Calculated properties

triclinic Ni$_3$CuO$_6$ [P-1], element: Ni
functional: r2SCAN, initial state alone
mean initial-state E$_B$(Ni 2p3/2): 854.18 eV
site-to-site spread (max − min) of Ni 2p3/2 binding energies in the initial-state approximation: 0.42 eV